Computed values

Formula; Symmetry; Case; Functional; Remark; Result
cubic Ba2ZrTiO6; No. 225; (001) biaxial strain, ε = +1.5%; PET-OMAD-S+D3(BJ) (machine-learned potential); -; "energy relative to the unstrained cell 6.288 meV/atom; mean in-plane stress, positive in tension 4.939 GPa"
Bi2SeTe2; -; sheet, +2% in-plane uniaxial strain perpendicular to the shortest lattice vector, other dimensions fixed; DFT (PBEsol); doubtful; electron affinity 5.1 eV
orthorhombic Ga3AlAsP2Sb; No. 39; -; PET-OMat-S (machine-learned potential); -; energy of formation -0.3 eV/atom
orthorhombic ordered K0.6Na0.4Cl; No. 71; uniaxial strain ε = +0.5% along [010]; DFT (PBE); -; "energy relative to the unstrained cell 0.090 meV/atom; uniaxial stress, positive in tension 0.193 GPa"